bare buckled-dimer Si(100)-p(2×2) surface, band of the skeletal bend at N bonded to two C and Si (mixed with the motion of the slab's own bonds; one mode per cell) at the reacting site after the step HfCp(NMe2)3 → Hf(C5H5)(NMe2)2* + NMe2*, slab model with a cell area of 1.2 nm² by r2SCAN+rVV10 (remark: not checked against measurements; the product may have lower forms) -> IR intensity per cell with the field normal to the surface 0.4 km/mol
homogeneous gas-phase protolytic reaction between SnCl₄ and CH₃CH₂OH producing Sn(CH₃CH₂O)Cl₃ and HCl by PBE0-D3(BJ)//ωB97X-D3(BJ) (remark: the same calculation in ωB97M-V missed its lab check on activation energies; the saddle lies below the separated products) -> singlet TS enthalpy relative to isolated reactants (T = 298 K) 36.2 kJ mol⁻¹
the aqueous equilibrium [As(C4H4O6)(OH)] ⇌ [As(C4H3O6)(OH)]⁻ + H⁺, ligand, in any protonation state: L-tartrate by ωB97M-V/SMD//B3LYP-D4 with 12 explicit outer waters plus a DLPNO-CCSD(T) correction found without them (remark: the same calculation in ωB97M-V/SMD missed its lab check; the method's mean absolute error on like measurements is 1.9 log units) -> pKa (25 °C) 5.4
beta-Ga₂O₃, Li–C defect pair (Li_Ga–C_O), charge +1, spin 1/2, on the Ga site with 6 O at a mean 2.00 Å and the O site with 4 Ga at a mean 2.01 Å, about Cs symmetry, nucleus: Ga with 4 O at 1.82 to 1.90 Å, 2.94 Å from the atom with the most spin, mean of 2 alike by DD-PBE0 on HSE06 geometries (remark: this charge is never the stable one; the isotropic part lacks core polarization) -> ⁶⁹Ga isotropic hyperfine coupling 129 MHz, anisotropic part (A∥ − a_iso)/2 of the ⁶⁹Ga hyperfine interaction 6.44 MHz
amorphous InGaO_x (In/Ga = 1/2), O atom (of a hydroxyl; neighbours Ga at 1.90 Å (which has 4 O), Ga at 1.94 Å (4 O); H at 0.979 Å; 0.98 Å from the defect) at interstitial H (charge +1; as a hydroxyl; nearest metals Ga at 2.4 Å, Ga at 2.4 Å, Ga at 3.0 Å, Ga at 3.1 Å and In at 3.4 Å), 1 eV smearing, energy calibration from the experimental ZnO peak position by LAK with a full core hole on r2SCAN geometries (remark: such values missed their lab check; a learned potential made the glass) -> rising-edge energy at 0.25 Mb in the O K-edge absorption spectrum 534.59 eV, center of gravity of the O K-edge absorption from 528 to 548 eV 539.36 eV, O K-edge NEXAFS peak position (1st of 2) 536.8 eV, O K-edge absorption peak energy (2nd of 2 peaks) 544.0 eV
amorphous Ga-Zn oxide (Ga:Zn = 1:1), O atom (bonded to 1 Ga and 2 Zn at 1.83 to 1.99 Å) (the higher in coupling of 2 such), defect-free, quenched sample 7 by HSE06 on r2SCAN geometries (remark: such values missed their lab check; a learned potential made the glass) -> ¹⁷O quadrupole coupling C_Q (eQV_zz/h) 3.98 MHz
the gas-phase dissociative ionization e⁻ + LaH(NMe2)2 → La(NMe2)2⁺ + H + 2 e⁻ by r2SCAN-D4//ωB97X-D3(BJ) (remark: not checked against measurements) -> thermochemical reaction threshold ΔE(0 K) 7.41 eV
wurtzite AlN (#186), Hf–Be defect pair (Hf_Al–Be_Al), energetically preferred configuration in each charge state by DFT-HSE06 (remark: its two charges lie on unlike sites or axes; not checked against measurements) -> (1+/0) level relative to the valence band maximum 0.45 eV, d(ET − EV)/dp, +1/0 level -20 meV/GPa, pressure dependence of the (+1/0) level depth below EC, d(EC − ET)/dP 64 meV/GPa
polar orthorhombic (Pca21) HfO₂ with Y on 6.25% of the cation sites and Nb on 6.25% of the cation sites, (001)-oriented film at 0% biaxial strain, single Hf₂₈Y₂Nb₂O₆₄ special quasirandom structure by r2SCAN+rVV10 -> effective CN of Hf 6.8, mean bond length around Hf 2.132 Å
reaction Ni(CH2CHCH2)(Cp)* → Ni(Cp)* + CH2CHCH2* on Ni/Si-terminated NiSi(111) precovered with 4.3 I per nm², periodic surface cell of 1.16 square nanometres by RPBE//rev-vdW-DF2 (remark: the layer rearranges into a higher form than its reference, and a lower one may exist; any barrier to entering the layer is left out) -> TS energy vs. gas-phase reactant 2.16 eV
B1-phase AlN with Mg occupying 25% and V occupying 12.5% of cation sites, 0 GPa, Al₃₀Mg₁₂V₆N₄₈ quasirandom supercell, single configuration by r2SCAN+rVV10 (remark: the same calculation in HSE06 missed its lab check) -> calculated electronic band gap (counting any defect levels) 0.89 eV
ζ-Nb₂O₅, interstitial Co (Coᵢ) by G₀W₀@r2SCAN + r2SCAN relaxation energies (remark: a lower state may be missing; less sure for a partly filled d or f shell; the host's gap is unsure; not converged with the cell's size; not checked against measurements) -> (4+/3+) level relative to the valence band maximum 0.92 eV